{"compound": "Bi3SbSeTe5", "space_group": "No. 160", "method": "HSE06+D3", "V/N [Å³ per atom]": 32.9}
{"compound": "orthorhombic S2Si", "system": "biaxial ε_∥ = -4.5%, (010) plane", "method": "RS-DDH", "computed band gap [eV]": 4.52}
{"compound": "As2FeLi4", "space_group": "No. 71", "method": "HSE06", "remark": "doubtful: it includes the strain energy of another functional's geometry", "formation enthalpy [eV/atom]": -0.35}
{"compound": "GaNiPd2", "space_group": "No. 123", "method": "PET-OMat-S (machine-learned potential)", "formation enthalpy [eV/atom]": -0.39}
{"compound": "La3Ni2S6", "space_group": "No. 139", "system": "biaxial ε_∥ = +2.4%, (001) plane", "method": "PBEsol+DMFT", "highest long-lived on-site d-electron moment in the paramagnetic (PM) phase [μB]": 0.578, "largest unscreened (instantaneous) d-shell local moment [μB]": 1.080, "mass enhancement m*/m": 3.248}
{"compound": "FeNiPd", "space_group": "No. 44", "method": "EAM (force field)", "V/N [Å³ per atom]": 12.6}
{"compound": "Be2PbSe4Zn", "space_group": "No. 6", "method": "GGA-PBEsol", "formation enthalpy [eV/atom]": -0.49}
{"compound": "CuSb2Sr", "space_group": "No. 129", "method": "GGA-PBEsol", "V/N [Å³ per atom]": 25.2}
{"compound": "GdIn2MgPd4", "space_group": "No. 166", "method": "GGA-PBEsol", "formation enthalpy [eV/atom]": -0.72}
{"compound": "NbW5Mo2", "space_group": "P4/mmm", "method": "HISS", "computed band gap [eV]": 0.00}
{"compound": "ScHfAu4Si2", "space_group": "Amm2", "method": "LDA", "near-Fermi-level density of states (DOS, window half-width ≈ 0.2 eV) [states/eV per atom]": 0.317}
{"compound": "AgAuF6", "space_group": "No. 143", "method": "optB88-vdW", "remark": "doubtful: it includes the strain energy of another functional's geometry", "total-energy difference E − E(ordered R-3) [meV atom⁻¹]": 64.00}